DFT (r2SCAN) predicts that Mn substituting for Ni at the Σ9 (221)[1-10] symmetric tilt grain boundary in CsCl-type NiAl (1.35 solute atoms per nm²) (remark: not checked against measurements; a lower structure may exist) has a segregation energy from the same sort of site in bulk NiAl (negative if bound) (most stable site) of -0.57 eV.